Si(111), each top Si atom capped by one H, after adsorption of 1.7 HCl nm⁻², reaction HCl(g) → HCl(surface, split or whole), simulation cell with a 1.15 nm² cross-section parallel to the surface by HSE06//r2SCAN+rVV10 (remark: r2SCAN+rVV10 missed its lab check on metals; a rebuilt layer, which a real surface needn't reach) -> mean reaction energy (from zero up to this coverage) -0.31 eV, mean reaction energy (from 0.9 per nm² up to this coverage) -0.57 eV
θ-Al2O3 (space group C2/m), aluminum vacancy next to the hydrogen interstitial (V_Al–H_i), charge +1, spin 3/2, on the Al site with 4 O at a mean 1.77 Å, about Cs symmetry, nucleus: O with 2 Al at 1.91 Å, with the most spin by r2SCAN on HSE06 geometries -> quadrupole coupling eQVzz/h of ¹⁷O -15.0 MHz, net spin on the atom (in its Voronoi cell) 0.888 electrons
CH3C(O)OOH + SiF(OH)(GeH3)2 reaction yielding CH3COOH + SiF(OH)(GeH3)(OGeH3) in water, 1 molar in pure water, molecules treated as undissociated, explicit solvent omitted by ωB97M-V/C-PCM//B3LYP-D4 (remark: checked against only a few measurements) -> Gibbs energy of reaction at 25 °C -473.3 kJ/mol
one N2 molecule on free-standing monolayer 1H-MoS2 with a vacancy of one Mo and three of its S neighbours (cut from the upper face), chemisorbed by r2SCAN+rVV10 (remark: the defect has reconstructed, with an atom moved to another site; one such state, which may not be the lowest) -> largest displacement of an atom of the sheet 0.28 Å, net spin moment 0.00 μB
wurtzite AlN (space group P63mc), scandium-on-aluminum substitution next to a native nitrogen interstitial (Sc_Al–N_i), charge -3, atom: Sc with 5 N at 2.10 to 2.14 Å, part of the defect by r2SCAN ΔSCF (remark: such values missed their lab check, which had only other elements) -> core-level Sc 2p binding-energy shift (relative to Sc on Al's site at charge 0) -2.33 eV, initial-state part of the Sc 2p shift (relative to Sc on Al's site at charge 0) -2.09 eV, final-state (screening) part of the Sc 2p shift (relative to Sc on Al's site at charge 0) -0.24 eV
clean (110)-oriented InP surface, N atom (in C6H18N3Sn; bonded to 2 C and Sn) of reacted Sn(NMe2)4 (split into C6H18N3Sn (on In) and C2H6N (on P)), at a coverage of 0.68/nm² by PBEsol ΔSCF on r2SCAN+rVV10 geometries (remark: not checked against measurements; other products may be lower) -> core-level N 1s binding-energy shift (relative to N bonded to 2 C and Sn in gaseous Sn(NMe2)4) -1.13 eV
indium gallium zinc oxide InGaZnO4 (space group P2/m), silicon-on-gallium substitution next to an indium vacancy (Si_Ga–V_In), ordered-cation cell, In site, coordination number 6 (O), d_avg = 2.19 Å, M = 1 μB (q = -1), M = 0 μB (q = -2) by HISS (remark: from an extrapolated curve; such barriers missed their lab check, and real ones can be far lower) -> classical capture barrier from the configuration-coordinate curves (hole capture at charge -2) 0.06 eV
the reaction Al(CH3)2Cl* → Al(CH3)Cl* + CH3* on Al/Ni-terminated NiAl(110) precovered with 22.4 Ni per nm², 0.94 nm² cell by RPBE//rev-vdW-DF2 (remark: the surface itself rearranges) -> energy of the transition state relative to the gas-phase reactant -1.21 eV, energy of the transition state less that on the clean surface, both relative to the gas -1.27 eV
Ru(10-10) with 1.1×10¹⁴ cm⁻² F adsorbed on the terrace, etch step *RuF4 + *F → RuF5(g) (the Ru is an adatom, and takes F from the terrace), simulation cell with a 0.92 nm² cross-section parallel to the surface by r2SCAN+rVV10 (remark: not checked against measurements; its electronic state is in doubt; other bonds change too; r2SCAN+rVV10's magnetism here may be an artefact) -> reaction energy (to the adsorbed products, before desorption) 0.02 eV
α-MoTe2, sodium-on-molybdenum substitution (Na_Mo) by r2SCAN+rVV10 -> distance from the Na atom to its nearest neighbour, Te (charge -2) 2.85 Å, displacement of the Na atom from the lattice site (charge -2) 0.16 Å
Cu (space group Fm-3m), (111) cleavage through a layer of substitutional Bi on Cu sites, bismuth sheet concentration 9.04/nm², equivalent to 1 in every 2 primitive planar cells, neutral supercell, to be split at an interlayer distance of 2.06 Å, Bi in the still intact crystal by r²SCAN (remark: the guests by themselves already part the crystal) -> Bader charge of Bi 0.13 e, shortest Bi-Bi distance 2.527 Å, expansion normal to the sheet 1.86 Å
bare anatase TiO2(101), surface Ti atom (bonded to 5 O, and to I of the adsorbate; 0.8 Å below the adsorbate-free surface's top heavy atom; one of 3 alike) beside intact adsorbed HfI4, coverage 0.86 per nm² by HSE06 ΔSCF on r2SCAN+rVV10 geometries (remark: its lab check passed, but had no case like this; less sure, as electrons probably drifted into a level that the hole pulls down; less sure for a transition metal in a compound) -> core-level Ti 2p3/2 binding-energy shift (relative to the substrate's own line) -0.51 eV
monoclinic ZrO2 (space group P21/c), aluminum-on-zirconium substitution next to a gallium-on-zirconium substitution (Al_Zr–Ga_Zr), charge -1, spin 1/2, about C1 symmetry, nucleus: Zr with 7 O at 2.03 to 2.29 Å, 2.23 Å from the atom with the most spin by PBEsol on HSE06 geometries (remark: this charge is never the stable one; the isotropic part is numerically unsure by about 3 MHz; the isotropic part lacks core polarization) -> isotropic ⁹¹Zr hyperfine coupling a 5.62 MHz
β-Si3N4 (0001) surface without adsorbates, surface N atom (bonded to H and 2 Si; 0.3 Å below the adsorbate-free surface's top heavy atom) beside reacted Pt(MeCp)Me3 (split into C9H15Pt (on N and Si) and H (on N)), at a coverage of 0.67/nm² by r2SCAN on r2SCAN+rVV10 geometries (remark: the surface is metastable, as it has a lower form; other products may be lower) -> Bader charge of N (ground state) -1.96 e, Bader charge of N (with the core hole, counting its charge) -1.53 e
GaN(10-10) surface with one terminal Ga-F bond per top-layer Ga and one terminal N-H bond per top-layer N, etch step *Ga + *NH2 + HF(g) → *Ga-F + NH3(g) (HF turning NH2 into NH3; once the site has reacted with 1 HF), computational cell spanning 0.99 nm² in the surface plane by RPBE//r2SCAN+rVV10 (remark: not checked against measurements; a higher saddle may lie on the way; the saddle covers only a later part of the step) -> activation barrier (from the adsorbed state) 1.21 eV, transition-state energy (relative to the separated reactants) 0.98 eV
Al7BN8 (space group Cm), silicon interstitial (Si_i), ordered alloy by HSE (remark: a lower state may be missing; the host's gap may be too narrow; not converged with the cell's size; this method missed its lab check) -> transition level above valence band (+2/+1) 3.18 eV, transition level below conduction band (+2/+1) 1.86 eV, transition level above valence band (-1/-2) 4.41 eV, transition level below conduction band (-1/-2) 0.64 eV
heterogeneous reaction Mo(PF3)6(gas) + 2 SiCl4(gas) + 4 H2(gas) → MoSi2(solid) + 6 PF3(gas) + 8 HCl(gas) by rev-vdW-DF2 (remark: this method missed its lab check, putting depositions too far uphill) -> reaction free energy with each gas at 1 bar (200 °C) 1.57 eV, reaction free energy with each gas at 1 bar (300 °C) 0.40 eV, reaction free energy with each gas at 1 bar (400 °C) -0.74 eV
freestanding GaN thin film with (10-10) orientation and 6 cation layers derived from the wurtzite structure (P63mc), 1 In_Ga in a bare 2×1 cell of 33 Å², dopants in the first cation layer by LDA on r2SCAN+rVV10 geometries (remark: not checked against measurements) -> solution energy (taking up wurtzite InN and giving off wurtzite GaN) 0.065 eV per In, change on doping in the vacuum-level step (face near the dopants minus far face) -0.44 eV
elementary reaction WOF4* → WOF3* + F* on Si-terminated WSi2(112) (tetragonal phase) at a preadsorbed Si coverage of 14.5 nm⁻², 1.24 nm² of surface per periodic cell by RPBE//rev-vdW-DF2 (remark: the search may have missed a lower arrangement of the layer; the clean surface's value is doubtful; it binds differently on the clean surface) -> energy of the transition state less that on the clean surface, both relative to the gas 0.05 eV
monoclinic Ga2O3, lithium-on-gallium substitution next to a zirconium-on-gallium substitution (Li_Ga–Zr_Ga), charge +1, spin 1, on the Ga site with 4 O at a mean 1.84 Å and the Ga site with 6 O at a mean 2.00 Å, about C1 symmetry, nucleus: Zr with 6 O at 2.03 to 2.17 Å, part of the defect, 4.85 Å from the atom with the most spin by PBEsol on HSE06 geometries (remark: the isotropic part lacks core polarization) -> axial ⁹¹Zr hyperfine coupling b (A∥ = a + 2b) -0.05 MHz
near-interfacial H_i defect in an a-HfO2/a-SiO2 stack, depth of 3.4 Å in amorphous SiO2 from interface 1, 1 O neighbor(s) in charge state +1, 1 Si neighbor(s) in charge state -1 by TASK (remark: one site in one model; a metastable level in HSE06; the same calculation in HSE06 missed its lab check) -> transition level above valence band of amorphous HfO2 (+1/0) 5.00 eV, transition level above valence band of amorphous HfO2 (0/-1) 1.42 eV
amorphous oxide with a metal composition of In:Ga:Zn = 1:3:2, Zn atom (bonded to 4 O; to 5 O without the defect; 2.50 Å from the defect) at an O vacancy (charge 0; the missing O was bonded to 1 In, 1 Ga and 2 Zn; nearest metals In at 1.5 Å, Zn at 1.8 Å, Ga at 2.0 Å, Zn at 2.5 Å and Ga at 3.6 Å) by r²SCAN (remark: not checked against measurements; a learned potential made the glass; with the core hole its sign may differ) -> initial-state Zn 1s binding-energy shift (relative to its element's mean in the defect-free film) 0.25 eV, initial-state Zn 1s binding-energy shift (relative to the same atom without the defect) 0.44 eV
Y-V co-doped Pbcn HfO2 (9.38 cat.% Y, 9.38 cat.% V), 0 GPa, Hf26Y3V3O64 quasirandom supercell, single configuration by r2SCAN+rVV10 -> effective coordination number of O 2.7, mean bond length of O 2.041 Å
α-cristobalite SiO2(101) with 4.9 Q³ silanols/nm², F atom (in a molecule with no bond to the surface; bonded to Br; accepting 2 H bonds from O; one of 2 alike) of intact adsorbed BrF3, at a coverage of 0.61/nm² by PBEsol ΔSCF on r2SCAN+rVV10 geometries (remark: its lab check passed, but had no case like this) -> core-level F 1s binding energy (from the vacuum level of the adsorbate-free surface, calibrated to one measured line) 690.78 eV
transition state in the aqueous cleavage of the Ge-H bond of GeH2(GeH3)-H (a cluster model of germanium) by HF with H3O⁺, 3 further explicit waters, etchant at 1 mol/L, its parts already together, direct path with no adduct; at this point: Ge-F forms, Ge-H breaks and 3 H transfers by ωB97M-V/SMD//B3LYP-D4 -> Ge-H Wiberg bond order (bond to the leaving group) 0.43, intrinsic atomic orbital charge on the central Ge 0.51 e, intrinsic atomic orbital charge on the leaving H -0.17 e, Ge-F Wiberg bond order (forming bond) 0.24
luzonite Ga3AlAs4, iron-on-aluminum substitution (Fe_Al), ordered alloy by r2SCAN with HSE06 band edges (remark: this method missed its lab check on levels) -> zero phonon line (electron capture at charge 0) 0.86 eV, relaxation energy (electron capture at charge 0) 0.09 eV, emission width at 300 K (electron capture at charge 0) 0.16 eV
stibnite (Sb2S3), niobium-on-antimony substitution (Nb_Sb), 4c Wyckoff site, 5 S neighbors, mean distance 2.70 Å by HSE (remark: less sure for a partly filled d or f shell; a charge may not be stable; the carriers may be the host's own) -> transition level above valence band (-2/-4) 1.64 eV, transition level below conduction band (-2/-4) 0.20 eV
reaction Ti(CH3)2Cp2(g) + 4 SiH3Cl(g) → TiSi2(s) + 2 SiCl2(g) + 5 C2H4(g) + 2 CH4(g) by RPBE//rev-vdW-DF2 (remark: this method missed its lab check, putting depositions too far uphill) -> electronic reaction energy -0.20 eV, reaction free energy with each gas at 1 bar (200 °C) -2.72 eV, reaction free energy with each gas at 1 bar (300 °C) -3.34 eV, reaction free energy with each gas at 1 bar (400 °C) -3.95 eV
amorphous In-Ga-Zn oxide (In:Ga:Zn = 2:3:1), Ga atom (bonded to 4 O; 2.90 Å from the defect) at interstitial H (charge +1; as a hydroxyl; nearest metals Ga at 2.4 Å, Ga at 2.5 Å, Ga at 2.9 Å, Ga at 2.9 Å and In at 3.4 Å) by HSE06 on r2SCAN geometries (remark: such values missed their lab check; a learned potential made the glass) -> quadrupole coupling C_Q of ⁷¹Ga 26.1 MHz
monoclinic HfO2, barium-on-hafnium substitution next to a nitrogen-on-oxygen substitution (Ba_Hf–N_O), charge state +3, at the O site coordinated by 3 Hf at 2.04–2.14 Å by r²SCAN (remark: such values missed their lab check) -> initial-state O 1s binding-energy shift from the perfect crystal (one atom 3.2 Å from the defect's centre, the higher in value of 2 sorts there) 1.40 eV, initial-state O 1s binding-energy shift from the perfect crystal (one atom 3.3 Å from the defect's centre) 0.84 eV, initial-state O 1s binding-energy shift from the perfect crystal (one atom 3.7 Å from the defect's centre) 0.84 eV, initial-state O 1s binding-energy shift from the perfect crystal (mean over 2 atoms 4.2 Å from the defect's centre) 0.49 eV, initial-state O 1s binding-energy shift from the perfect crystal (one atom 4.6 Å from the defect's centre) 1.08 eV, initial-state O 1s binding-energy shift from the perfect crystal (one atom 5.4 Å from the defect's centre) 0.86 eV
clean CoSi2(111) with the surface stacking sequence Si/Co/Si, surface Si atom (bonded to H, 3 Co and 3 Si, and to Si of the adsorbate; 0.1 Å below the adsorbate-free surface's top heavy atom) beside intact adsorbed SiH3, at a coverage of 0.91/nm² by r2SCAN on r2SCAN+rVV10 geometries -> Bader charge of Si (ground state) 0.85 e, Bader charge of Si (with the core hole, counting its charge) -0.20 e
4H-SiC (space group P63mc), P on Si's site next to S on C's site, 4H polytype, charge +1, on the Si site with 4 C at 1.88 to 1.89 Å and the C site with 4 Si at 1.88 to 1.90 Å, atom: S with 3 Si at 2.14 to 2.15 Å and 1 P at 2.63 Å, part of the defect by r²SCAN -> Bader charge of S (ground state) -1.49 e